With DFT-r2SCAN, we obtain for an O atom (bonded to 1 In and 3 Zn; 3.16 Å from the defect) at an O vacancy (charge 0; the missing O was bonded to 1 In and 3 Zn; nearest metals Zn at 1.8 Å, Zn at 1.8 Å, Zn at 1.8 Å, In at 2.2 Å and Zn at 3.1 Å) in indium zinc oxide (amorphous, 1 In per 3 Zn) (remark: such values missed their lab check; a learned potential made the glass; includes a lasting rearrangement of the glass; the sign means little, as η is near 1) a ¹⁷O C_Q of 1.25 MHz and an EFG asymmetry parameter η of 0.98.

Calculations on the reaction O-H* + RuCpEt(CO)2 → O-RuEt(CO)2* + CpH (RuCpEt(CO)2 = dicarbonyl(cyclopentadienyl)(ethyl)ruthenium) on (0001) surface of β-Si3N4 with 6.0 OH and 6.0 NH groups per square nanometre (1.50 nm² cell) with ωB97M-V//r2SCAN+rVV10 (remark: r2SCAN+rVV10 missed its lab check on barriers; the slab has a lower form) yield an activation energy from the adsorbed state of 1.95 eV and a transition-state energy referenced to the reactants at infinite separation of 1.20 eV.

Calculations on the Σ9 (221) symmetric tilt grain boundary about the [1-10] axis in CsCl-type NiAl with Cl in place of Ni (4.06 solute atoms per nm²) with r2SCAN + Landauer transport (remark: this method missed its lab check on pure metals' clean boundaries; a lower structure may exist; the solute changed the boundary's structure; may not be converged) yield a segregation-induced change in GB specific resistance of 1.03 fΩ m², a resistance–area product (RA) of 2.15 fΩ m², an electron reflection coefficient R (mean) of 69.5 % and a Landauer G/A of 0.3233 ×10¹⁵ S/m².

With rev-vdW-DF2, we obtain for few-layer WS2 with 4 layers stacked as AbA–CaC–AbA–BcB (sites lettered from the bottom, anions in capitals) (remark: not checked against measurements) a VB edge position relative to E_vac on the upper side of -5.454 eV and a CBM energy referenced to the top-surface vacuum level of -4.330 eV.

Calculations on the reaction CCCCC* → CCC* + C2* on Si-terminated NiSi2(111) with harmonic transition-state theory on rev-vdW-DF2 (remark: this method missed its lab check on barriers; the surface itself rearranges) yield a log10(k_f/s⁻¹) at 200 °C of 1.0, a log10(k_f/s⁻¹) at 300 °C of 2.9, a log10(k_f/s⁻¹) at 400 °C of 4.3 and a log10 of the backward rate constant in site⁻¹ s⁻¹ at 300 °C and unit coverages of 7.8.

With rev-vdW-DF2, we obtain for the reaction Ru(C2H5)Cp(CO)* → RuCp(CO)* + C2H5* on Ru(10-11) (remark: this method missed its lab check; a bond is so stretched that an adsorbate may be little more than its pieces; the barrier may be far too high, as the path may not begin at the reactant's lowest pose; the path may not begin at the reactant's pose) an energy barrier for the surface reaction from the adsorbed initial state of 0.98 eV.

Calculations on the gas-phase dissociative electron attachment e⁻ + CrS2 → CrS + S⁻ with CCSD(T)//ωB97X-D3(BJ) (remark: not checked against measurements; some of this molecule's thresholds have a large triples correction) yield a thermochemical threshold E_th(0 K) of 1.34 eV.

Calculations on a C substitutional on Ga (C_{Ga}) in monoclinic ordered Ga0.125Al0.875N (space group Cm) (an ordered alloy) with DFT-HSE06 (remark: a charge may not be stable; this method missed its lab check on levels) yield a FWHM at 300 K of the luminescence from hole capture by a centre of charge 0 of 0.82 eV.

Calculations on the Si-for-Hf substitution at a (011)-plane 90° domain wall with head-to-tail polarization in the Pca2_1 phase of HfO2 (a twin that exchanges b and c, by the operation (a,c,b), charge 0, defect at (0, 0, 0) of the non-polar parent's cell, one defect per 74 Å² of wall, wall moving with oxygen staying in its cation tetrahedron) with LDA on r2SCAN+rVV10 geometries (remark: not checked against measurements; the wall slides freely from some places; only estimated from the clean wall's barrier) yield an overall energy barrier for the domain wall to pass the defect, easier direction of 0.635 eV and an overall activation energy for the domain wall to cross the defect, harder direction of 0.635 eV.

With DFT-r2SCAN, we obtain for Pca2_1 HfO2:(Gd,Ti) with 12.5% Gd and 6.25% Ti on the cation sublattice and 3.12% charge-compensating V_O on the O sublattice (stress-free, one quasi-random Hf26Gd4Ti2O62 cell, uniform polarization reversal with oxygen crossing the cation planes, through Pbcm) (remark: not checked against measurements; the polar phase is strongly distorted) a polarisation switching barrier of 157.4 meV per formula unit, an E_reversed − E_initial (dopants fixed in place) of 40.8 meV per formula unit and a spontaneous polarisation along c, taken as half the switched charge of 70.6 μC/cm2.

Calculations on the N interstitial (N_{i}) in rutile O2Sn (space group P4_2/mnm) (with the pure elements as reservoirs) with r2SCAN with HSE06 band edges (remark: a lower state may be missing; not checked against measurements) yield a defect formation enthalpy with the Fermi energy at midgap of 4.90 eV and an equilibrium charge state for a mid-gap Fermi level of 2 e.

With r2SCAN + T-matrix and Boltzmann transport, we obtain for Pt on C's site in 4H-SiC (space group P63mc) (4H polytype, quasi-cubic (k) C site, charge +2, no free-carrier scattering, 1e20 defects/cm³, averaged over directions) (remark: this method missed its lab check on dopants that give free carriers; the defect's scattering is probably a little low) a lattice thermal conductivity at 300 K with a boundary scattering length of 20 nm of 23.7 W/m·K, a lattice thermal conductivity at 300 K with a boundary scattering length of 100 nm of 48.4 W/m·K and a lattice thermal conductivity at 300 K with a boundary scattering length of 1000 nm of 74.4 W/m·K.

With ωB97M-V//PBE0-D3(BJ), we obtain for the gas-phase reaction Al(C2H5)2(acac) → Al(CH3C(O)CHC(CH2)O)(C2H5) + C2H6 (acac: acetylacetonate) (remark: this method missed its lab check on main-group barriers) a ΔH‡_298 (single step) of 223.3 kJ/mol.

Calculations on an isolated pair of neutral Rh and Xe atoms (lowest electronic state found, relative to the separate atoms) with scalar-relativistic r2SCAN (remark: not checked against measurements) yield an interaction energy at a separation of 0.35 Å of 9052.4 eV, an interaction energy at a separation of 0.4 Å of 6265.1 eV, an interaction energy at a separation of 0.45 Å of 4535.8 eV, an interaction energy at a separation of 0.5 Å of 3371.0 eV, an interaction energy at a separation of 0.6 Å of 1917.8 eV and an interaction energy at a separation of 0.7 Å of 1109.7 eV.

Calculations on an O atom (neighbours Ga at 1.84 Å (which has 4 O), Zn at 1.89 Å (4 O), Zn at 1.95 Å (4 O)) in a-InGaZnO4 (low density, 5.53 g/cc) (defect-free, quenched sample 8) with LAK ΔSCF on r2SCAN geometries (remark: not checked against measurements; a learned potential made the glass) yield an O 1s chemical shift in binding energy, referenced to the average of all O sites in the defect-free film of 0.05 eV.

Calculations on orthorhombic Mg2PdSr (space group Cmcm) (r2SCAN structure, axes a < c < b) with r2SCAN with spin–orbit coupling yield a Sharvin conductance per unit area through the (111) plane of 0.495 ×10¹⁵ S/m².

With rev-vdW-DF2, we obtain for the reaction Al(CH3CH(CH2)CH3)Br* → Al(CH3CH(CH2)CH3)* + Br* on Al/Sc-terminated Al3Sc(111) (remark: this method puts whole depositions too far uphill) a reaction energy with each species adsorbed separately of -0.02 eV.

Calculations on the Hf–vacancy complex (Hf_{Si}–V_{O}) in alpha-quartz O2Si (charge -1, spin 1/2, about C1 symmetry, nucleus: Hf with 3 O at 1.96 to 1.97 Å and 1 Si at 2.62 Å, part of the defect and with the most spin) with PBEsol on HSE06 geometries (remark: a lower, rearranged state exists) yield a spin density integrated over the atom's Voronoi cell of 0.488 electrons.

Calculations on RuAl (CsCl structure) Σ3 (112)[1-10] STGB containing Cl substituted for Al (4.59 solute atoms per nm²) with LAK + Landauer transport (remark: the same calculation in r2SCAN missed its lab check on pure metals' clean boundaries; may not be converged) yield a segregation-induced change in GB specific resistance of 0.767 fΩ m², a resistance–area product (RA) of 1.46 fΩ m², an electron reflection coefficient R (mean) of 66.6 % and a Landauer G/A of 0.4553 ×10¹⁵ S/m².

Calculations on one impact of a neutral 15 eV Ar atom on bare Mo(110) (incident along the normal, on a line that passes 0.87 Å from Mo at the top and 0.84 Å from Mo 2.1 Å below the top, slab at 0 K, at the moment of the greatest force on the projectile) with PBEsol on r2SCAN geometries (remark: not checked against measurements; one trajectory, not a mean) yield a potential energy with respect to the substrate at rest and the projectile at infinite separation of 8.89 eV.

Calculations on gaseous WMe (name: methyltungsten) with B2GP-PLYP-D3(BJ)//ωB97X-D3(BJ) yield a quartet-state electronic energy with respect to the sextet state of 0.50 eV.

Calculations on [Zn(NH3)2(H2O)4]²⁺ + NH3 ⇌ [Zn(NH3)3(H2O)3]²⁺ + H2O in water with ωB97M-V/SMD//B3LYP-D4 with no outer waters (remark: this method missed its lab check; the method's mean absolute error on like measurements is 8.1 log units) yield a log10 K_assoc at T = 25 °C of 4.3 and a standard reaction free energy ΔG° at 25 °C of -24.3 kJ/mol.

Calculations on an O vacancy in a stack of monoclinic ZrO2(010) between TiN(001) electrodes (9.8 Å from the electrode's outer plane at interface 1, in the monoclinic ZrO2, at a site bonded to 3 Zr, 9.2×10¹³ per cm²) with DFT-HSE06 (remark: one site in one model) yield an equilibrium defect charge state at the electrode's Fermi level of 0.00 e, a ΔN_Bader of the electrode due to the defect (positive for electrons gained) of 0.00 and a shortest Zr–Zr interatomic distance across the vacancy of 3.34 Å.

With DFT-r2SCAN, we obtain for the V_Pd–N complex in hexagonal Pd2Si (space group P-62m) (the lowest of the inequivalent Pd sites, N next to 2 Si) (remark: rough, from a coarse k-mesh) an Ω_rel of 4.4 Å3.

With detailed balance with unit sticking on rev-vdW-DF2, we obtain for SiCl2 adsorbed on Cu(111) (remark: this method missed its lab check on binding energies) a log10 of the desorption rate constant in s⁻¹ at 200 °C of -2.8, a log10 of the desorption rate constant in s⁻¹ at 300 °C of 0.5 and a log10 of the desorption rate constant in s⁻¹ at 400 °C of 2.7.

Calculations on polar o-HfO2 (011) (bulk Pmn2_1, free-standing slab, 5 cation layers) (indexed on a 3.4 × 5.1 × 3.8 Å cell, 1×2 cell, with 1 × (O²⁻ added on the positive face and O²⁻ taken off on the negative face) per 87 Å² cell) with one-shot HSE06 on r2SCAN+rVV10 orbitals and geometries (remark: not checked against measurements; it may have no barrier to the lower form; only metastable; the k-mesh can miss a band edge) yield an ionization energy (IE) of the surface toward which the polarization points of 7.43 eV, an ionization energy of the negative polar surface of 7.97 eV, an EA (positive polar face) of 2.35 eV, an EA of the negatively polarized surface of 2.89 eV and a computed band gap (counting any surface states) of 5.08 eV.

Calculations on the reaction SiH4(g) → SiH3* + H* (dissociative adsorption; SiH3 goes to the N atom and H to the Al atom) at two bonded surface atoms (bare Al and bare N) on AlN(10-10) clean surface (1.23 nm² cell) with r2SCAN+rVV10 yield a d(Si–N) at the TS (bond formed) of 2.54 Å, a d(H–Al) at the TS (bond formed) of 1.82 Å, a TS bond length of the Si–H bond that is cleaved of 1.56 Å and a lower limit of the transition-state imaginary frequency of 80 cm-1.

With DFT-PBEsol, we obtain for the band of the rock of SiH2 bonded to two Ge (one mode per cell) at the reacting site after the step SiH2(g) → SiH2* (at neighbouring atoms of two dimers in one row (bare Ge and bare Ge)) on clean Si(001)-2×1 (2.4 nm² cell) (remark: the product may have lower forms) an ω_harm of 372 cm-1.

Calculations on gaseous HfCl3(SMe) (name: trichloro(methanethiolato)hafnium) with ωB97M-V//ωB97X-D3(BJ) yield a Hf(5d) character of the attached electron's orbital at the anion's equilibrium geometry of 65 %, a Hf(6s) character of the attached electron's orbital at the anion's equilibrium geometry of 13 %, a Cl(3p) character of the attached electron's orbital at the anion's equilibrium geometry of 9 %, an added-electron orbital character not attributable to occupied free-atom shells (geometry-optimized anion) of 9 % and an rms radius of the added electron's orbital at the anion equilibrium geometry of 1.8 Å.

Calculations on a Ga atom (bonded to 4 O; 3.43 Å from the defect) at an O vacancy holding two H (charge +2; as one H on metal and a hydroxyl; the missing O was bonded to 2 Ga and 1 Zn; nearest metals Ga at 1.8 Å, Zn at 1.9 Å, Ga at 2.0 Å, Ga at 3.2 Å and Ga at 3.4 Å) in amorphous In-Ga-Zn oxide (In:Ga:Zn = 1:1:4) with DFT-r2SCAN (remark: not checked against measurements; a learned potential made the glass; without the cell's charged background, about 0.2 eV higher per unit of positive charge; with the core hole its sign may differ) yield an initial-state chemical shift of the Ga 1s binding energy from its mean in the defect-free film of 0.61 eV and an initial-state chemical shift of the Ga 1s XPS binding energy from the same atom's defect-free value of 0.27 eV.

Calculations on adsorbed NH3 + adsorbed Br → adsorbed NH2 + adsorbed HBr on Si-terminated tetragonal MoSi2(112) with harmonic transition-state theory on optB88-vdW//rev-vdW-DF2 (remark: the same calculation in rev-vdW-DF2 missed its lab check on barriers; a lower minimum lies just before the saddle) yield a log10 of the site-normalized forward rate constant in s⁻¹ at unit coverages, 200 °C of 2.5, a log10 of the site-normalized forward rate constant in s⁻¹ at unit coverages, 300 °C of 4.5 and a log10 of the site-normalized forward rate constant in s⁻¹ at unit coverages, 400 °C of 5.9.

With rev-vdW-DF2//r2SCAN+rVV10, we obtain for the reaction imidazole → N2C3H3* + H* (by N-H scission, with the H going to the surface's N) on clean (100)-oriented TiN surface (1.16 nm² cell) (remark: r2SCAN+rVV10 missed its lab check on barriers) a transition-state energy referenced to the reactants at infinite separation of -0.10 eV.